DFT results

PBEsol run on alpha-cristobalite SiO2 (101) surface carrying 4.9 × 10¹⁴ single silanols/cm², band of the rock of CH3 bonded to Si (mixed with the antisymmetric Si-C stretch of CH3 bonded to Si; the 3rd highest in wavenumber of 3 such; one mode per cell) at the reacting site after the step O-H* + SiMe3(OEt) → O-SiMe2(OEt)* + CH4, 1.6 nm² cell (remark: not checked against measurements; the product may have lower forms; rough, from few k-points) finished: infrared intensity (per cell, summed over both in-plane directions) = 0.5 km/mol